r²SCAN on HSE06 geometries predicts that the ($\mathrm{Al_{Si}}$ + $\mathrm{V_{N}}$) complex in beta-Si$_{3}$N$_{4}$ (space group No. 176) (charge -1, spin 1/2, on the N site with 3 Si at a mean 1.73 Å, about Cs symmetry, nucleus: N with 3 Si at 1.73 to 1.76 Å, 3.6 Å from the atom with the most spin, mean of 2 alike) has a ¹⁴N nuclear quadrupole coupling constant of -2.30 MHz and a site spin magnetisation (Voronoi-cell integration) of 0.014 electrons.

PBEsol on HSE06 geometries gives a vacancy of Al next to interstitial H in wurtzite AlN (space group P63mc) (charge -1, spin 1/2, about Cs symmetry, nucleus: N with 4 Al at 1.89 to 1.90 Å, 2.88 Å from the atom with the most spin) (remark: the sign means little, as η is near 1) a ¹⁴N nuclear quadrupole coupling constant of 0.10 MHz.